First-principles data

compound	symmetry	case	functional	remark	E<sub>surf</sub> [J m-2]
Mg<sub>2</sub>CaAsSb(11-20) surface	P3m1	9.0 Å slab	GGA-PBEsol	-	0.7
MoTi<sub>3</sub>C<sub>4</sub>(100) surface	I4/mmm	6.4 Å slab	GGA-PBEsol	-	1.7
PdRhLaSbAs(100) surface	P4/nmm	17.9 Å slab	r2SCAN+SOC	doubtful: it includes the strain energy of another functional's geometry	1.1
LaScC	Pmmn	(010) surface, 4.6 Å film	r2SCAN+SOC	doubtful: it includes the strain energy of another functional's geometry	0.9
In<sub>2</sub>MgSr<sub>2</sub>(100) surface	P4/mbm	15.8 Å slab	r2SCAN+D3(BJ)	-	0.8
Bi<sub>2</sub>CaO<sub>4</sub>(010) surface	Fdd2	6.0 Å slab	r2SCAN meta-GGA	doubtful: it includes the strain energy of another functional's geometry	0.5
Ti<sub>4</sub>Zr(110) surface	I4/m	13.9 Å slab	GGA-PBEsol	-	2.0
MnNi3	R-3m	(0001) surface, 10.1 Å film	HSE06 hybrid DFT	doubtful: it includes the strain energy of another functional's geometry	1.6
Ga<sub>3</sub>NPSb(11-20) surface	P3m1	5.6 Å slab	DFT-LDA	doubtful: it includes the strain energy of another functional's geometry	0.6
Ni<sub>2</sub>Ti<sub>6</sub>N(100) surface	C2/m	20.1 Å slab	DFT-LDA	doubtful: it includes the strain energy of another functional's geometry	2.8
NiTi<sub>2</sub>As(010) surface	P2<sub>1</sub>/m	5.4 Å slab	SG4	doubtful: it includes the strain energy of another functional's geometry	2.2
ZnScLa<sub>2</sub>(110) surface	P4mm	5.0 Å slab	GGA-PBEsol	-	1.0
PdIrSi<sub>2</sub>(010) surface	P2<sub>1</sub>/m	5.3 Å slab	DFT-LDA	doubtful: it includes the strain energy of another functional's geometry	2.1
MoTi<sub>2</sub>C<sub>3</sub>(001) surface	Pnma	9.1 Å slab	HSEsol	doubtful: it includes the strain energy of another functional's geometry	3.7
Ti8Ta	I4/mmm	(110) surface, 12.2 Å film	MACE-MPA-0 (machine-learned potential)	-	1.5
PtSnO<sub>4</sub>(110) surface	I4<sub>1</sub>md	11.6 Å slab	MACE-MPA-0 (machine-learned potential)	-	1.2
Bi<sub>2</sub>PtSe(11-20) surface	R-3m	7.9 Å slab	HISS	doubtful: it includes the strain energy of another functional's geometry	0.5
Cu<sub>2</sub>CsCl<sub>2</sub>I(100) surface	P2<sub>1</sub>/m	14.1 Å slab	GGA-PBEsol	-	0.1
Nb5W2	I4/mmm	(100) surface, 8.0 Å film	PET-OMat-S (machine-learned potential)	-	2.7
Ba3Zn4Ge2	C2/m	(010) surface, 4.4 Å film	PET-OMAD-S (machine-learned potential)	-	0.7
MnCo4Ni4	I4/mmm	(100) surface, 14.8 Å film	HSE12	doubtful: it includes the strain energy of another functional's geometry	2.0
Bi<sub>2</sub>TiHf<sub>3</sub>P<sub>2</sub>(11-20) surface	P3m1	3.8 Å slab	r2SCAN meta-GGA	-	1.0
Au<sub>3</sub>YCa<sub>2</sub>(010) surface	Cmmm	7.6 Å slab	DFT-LDA	-	1.0
ZnNiCoTi(110) surface	F-43m	10.2 Å slab	HSE06 hybrid DFT	doubtful: it includes the strain energy of another functional's geometry	2.0
CuRhCa<sub>3</sub>(100) surface	Pmmn	12.6 Å slab	HISS	doubtful: it includes the strain energy of another functional's geometry	0.8
Sc2ZnAl	P4/mmm	(110) surface, 7.0 Å film	r2SCAN meta-GGA	-	1.4
ZnSrOTe(11-20) surface	P6<sub>3</sub>mc	10.4 Å slab	HSE06 hybrid DFT	-	0.4
Ni<sub>4</sub>Sc<sub>5</sub>Mg(110) surface	P4/mmm	4.5 Å slab	HISS	doubtful: it includes the strain energy of another functional's geometry	1.2
AgPdSr<sub>2</sub>(010) surface	P2<sub>1</sub>/m	4.6 Å slab	r2SCAN meta-GGA	-	0.7
LaRhSn3	I4mm	(100) surface, 9.5 Å film	HISS+SOC	doubtful: it includes the strain energy of another functional's geometry	0.9
MnNaRb<sub>2</sub>O<sub>4</sub>(010) surface	P2<sub>1</sub>/m	5.9 Å slab	HSE06 hybrid DFT	-	0.3
Ag<sub>3</sub>Pd<sub>5</sub>(110) surface	Fmmm	9.1 Å slab	r2SCAN meta-GGA	-	1.3